Simulation summary

compound  space group  theory  remark  magnetic moment per atom [Bohr magnetons per atom]
WSi12As6  R-3, #148  r2SCAN meta-GGA  -  0.00
Co2Al2Ge  P-4c2  r2SCAN+rVV10  -  0.00
stannite Cu2HgGeS4  I-42m  r2SCAN meta-GGA  -  0.00
BaSr3Sc2Ga2O10  Ama2  r2SCAN meta-GGA  -  0.00
VOF  Pnma  r2SCAN+U  -  0.67
Ta3Al3C  Fd-3m, #227  r2SCAN meta-GGA  -  0.00
K4PbGe3  P-43n, #218  r2SCAN meta-GGA  -  0.00
Sc2ZrRu3  P-3m1, #164  r2SCAN meta-GGA  -  0.00
TiNb2B  Cmcm, #63  r2SCAN meta-GGA  -  0.00
HfWNi2B2  Pmn21, #31  r2SCAN meta-GGA  -  0.00
Na3OI  Pnma, #62  r2SCAN meta-GGA  -  0.00
Ta2Mo4C3N3  P-62m  r2SCAN meta-GGA  -  0.00
Tm2Cu(SO4)2(TeO3)2  P-1, #2  r2SCAN+U  4f moments left out  0.00
hexagonal disilver oxide  -  r2SCAN+rVV10  the magnetic order is undecided  0.12
caesium perrhenate  P21/c, #14  PBE0  -  0.00
dimagnesium silicide  Fm-3m, #225  r2SCAN meta-GGA  -  0.00
MgAgAs-type LuAuSn  -  r2SCAN meta-GGA  -  0.00
LiCdInP2  P-4m2, #115  r2SCAN meta-GGA  -  0.00
Be5O4F2  Amm2, #38  r2SCAN meta-GGA  -  0.00
Ta2Si2P5  R3m, #160  r2SCAN+rVV10  -  0.00
Li3AgIn4Se4S4  R3m, #160  r2SCAN+rVV10  -  0.00
PoSe3  P21/m, #11  optB86b-vdW  -  0.00
LiVO3  R3c  HSEsol  -  0.00
BiRhSe  P213, #198  r2SCAN+rVV10  -  0.00